Computed values

Crystal & Symmetry & Case & Functional & Remark & Result \\
\hline
BiO$_9$Ta$_3$ & Pnma, #62 & gap: G0W0 & the Bethe-Salpeter equation (on r²SCAN's bands) & - & BSE binding energy of the lowest singlet exciton 0.372 eV; splitting between the lowest singlet and the first non-dark singlet 46 meV \\
ordered Mg$_{0.8}$Cd$_{0.2}$Se & P3m1, #156 & - & r²SCAN+rVV10 & - & modulus of rigidity (G) 16 GPa; modulus of elasticity 44 GPa \\
MnO$_3$Te & Pnma, #62 & - & r²SCAN+U & - & magnetic moment 0.00 μB/atom \\
Ni2Mn3O8 & P63mc & - & r²SCAN+U+rVV10 & - & bulk modulus 176 GPa \\
Cu2Te2Se & P-1 & - & r²SCAN & - & lowest principal value of ρ$_e$-ph at 300 K from the r2SCAN functional 71.79 uOhm cm \\
Pm$_2$Se$_3$ & Pnma, #62 & - & Boltzmann equation in the hybrid HSE06 & - & κ$_C$/(κ$_P$ + κ$_C$) at 300 K (phonon BTE, HSE06) 9.38 %; highest-to-lowest directional ratio of lattice thermal conductivity κ$_l$ at 300 K obtained by solving the BTE with HSE06 1.61; HSE06 lattice thermal conductivity along the least conductive direction at 300 K 1.78 W/m·K; average phonon linewidth as a percentage of frequency at 300 K from a BTE calculation at the HSE06 level 1.29 %; mean phonon thermal conductivity at 300 K from Boltzmann transport with the HSE06 hybrid functional 2.15 W/m·K \\
CaO$_3$Pt & Cmcm, #63 & - & r²SCAN & - & electron DOS mass 3.89 m₀; m*$_{DOS}$,h 7.85 m₀; minimum CB to CB+1 separation ΔE$_{min}$ around the CBM 0.00 eV; effective electron mass m$_n$* in the direction of lowest mass 0.77 m₀; electron effective mass in the heaviest direction 6.77 m₀; absolute CBM offset between spin channels 0.00 eV \\
Er$_2$Ni$_2$Sn & P4/mbm, #127 & - & r²SCAN & - & atomic volume 19.0 Å³ per atom \\
BaCu$_2$Sn$_2$ & C2/m, #12 & (3 1 0) facet & r²SCAN+rVV10 & - & γ$_{surf}$ 0.77 J/m2 \\
Al$_{10}$Fe$_2$Tb & Cmcm, #63 & - & r²SCAN & 4f moments left out & magnetic moment 0.00 μB/atom \\
Ge$_3$Pd$_2$Pr$_3$ & Cmcm, #63 & - & r²SCAN, for the best-conducting or the mean polarisation & above a zero of ε1 at 0.70 eV that is too damped to count & lowest plasmon energy (best-conducting or mean polarization) 14.02 eV \\
Ga$_2$GeTe & I-42d, #122 & - & r²SCAN+rVV10 & - & dn_avg/dP -37.07 10⁻³ per GPa; stress-optical constant C$_{max}$ 24.94 per TPa; maximum acousto-optic figure of merit M$_2$ for longitudinal waves 88.52 10⁻¹⁵ s³/kg; maximum Brillouin figure of merit n⁷p²/(ρv) 2077 10⁻⁹ m² s/kg \\